First-principles data

Calculations on AgCaAlAs2 (space group Pmmm) with PET-OMat-S (machine-learned potential) yield an E_form of -0.1 eV/atom.
With MACE-MPA-0 (machine-learned potential), we obtain for Mo4S3Se3Te2 (space group P3m1) (remark: doubtful: it includes the strain energy of another functional's geometry) an E_form of -0.6 eV/atom.
Calculations on hcp Zn (space group P6_3/mmc) ((11-20) in-plane biaxial strain of +2.25%) with DFT (PBEsol) (remark: doubtful) yield an E_strained − E_unstrained of 7.365 meV/atom.
With hybrid DFT (HSE06), we obtain for an atomically thin sheet of CuGaBr4 (+1% in-plane biaxial strain) an electron affinity (EA) of 4.4 eV.